formula & symmetry & system & functional & remark & result & measured \\
\hline
I$_{3}$S$_{2}$SbSn$_{2}$ & #36 & - & HSE06+D3 & - & calculated direct band gap 1.26 eV; D$_{calc}$ 5.59 g cm⁻³; energy above the convex hull of competing phases 56 meV per atom & I3S2SbSn2 (orthorhombic, Cmcm): band gap = 1.77 eV, density = 5.44 g/cm³ (X-ray density) \\
GaLiMg & #129 & - & r2SCAN, from the optical spectrum & - & free-carrier plasma energy 6.07 eV & - \\
OTi$_{2}$Zr & #65 & spin-orbit: if heavy & linear response in r2SCAN & - & electron-phonon coupling constant λ 0.33 & - \\
N$_{2}$WZn & #194 & - & AMSET without the carriers' screening of phonons (r2SCAN's bands fitted to HSE06's, with spin-orbit coupling) & - & μ$_{h}$ (AMSET, 600 K) 20 cm2/V·s; maximum p-type power factor at 600 K from AMSET 7.5 μW/(cm K²); p-type Seebeck coefficient S (10¹⁹ cm⁻³, 600 K, AMSET) 317 μV/K; dimensionless figure of merit at 600 K, optimized over hole concentration, for an assumed phonon thermal conductivity 0.29; μ$_{h}$ (AMSET, 600 K, second-best axis) 21 cm2/V·s; inverse hole lifetime due to polar phonons in the impurity-free crystal at 600 K 145.5 per ps & - \\
P$_{2}$SrTh & #166 & - & r2SCAN, of the electrons alone, at long wavelengths & - & n$_{max}$ − n$_{min}$ 0.355; optical index n 3.267 & - \\
AgCuSc$_{2}$Te$_{4}$ & #160 & temperature: 900, bands: hse06, carriers: electrons, doping: 19 & derived from AMSET without the carriers' screening of phonons (r2SCAN's bands fitted to HSE06's, with spin-orbit coupling), and from the phonons' Boltzmann equation (r2SCAN) & - & n-type zT_max at 900 K with κ$_{lat}$ extrapolated from 300 K 2.12 & - \\
lead fluosilicate & #132 & - & HSE06 & - & calculated direct band gap 7.16 eV; calculated band gap with SOC 6.54 eV & - \\
BO$_{4}$ScSr & #62 & - & r²SCAN & - & modulus of rigidity (G) 46 GPa; Young's modulus 123 GPa & - \\
thallium arsenic selenide & #160 & (10$\bar{1}$1) surface & r2SCAN+rVV10 & - & specific surface energy 0.26 J/m² & - \\
Cl$_{2}$NiSe$_{4}$W$_{2}$ & #164 & temperature: 300 & r2SCAN+rVV10 & - & proportion of heat-carrying phonon scattering due to four-phonon interactions in an r2SCAN BTE calculation at 300 K 3.2 %; Λ$_{50}$ at 300 K (phonon BTE, r2SCAN) 117.3 nm & - \\
Mn3Ni2Rh & P-3m1 & - & r²SCAN & - & D$_{calc}$ 8.19 g cm⁻³; energy above the convex hull of competing phases -10 meV per atom; cohesive energy 4.43 eV/atom; electronic DOS g(E$_{F}$) 0.14 per eV per atom & - \\
Ba$_{6}$HgMn$_{4}$O$_{15}$ & #155 & temperature: 300 & HSE06 & without scattering by spins & κ$_{L}$ along the highest-κ$_{L}$ direction (BTE, HSE06, 300 K) 1.80 W/m·K; mean phonon thermal conductivity κ$_{ph}$ at 300 K for isotopically pure material (Boltzmann transport, HSE06) 1.32 W/m·K; HSE06 lattice thermal conductivity in the a direction at 300 K from the phonon BTE 1.07 W/m·K; HSE06-BTE κ$_{l}$ ∥ b at 300 K 1.07 W/m·K; lattice thermal conductivity along the c axis at 300 K (BTE, HSE06) 1.80 W/m·K & - \\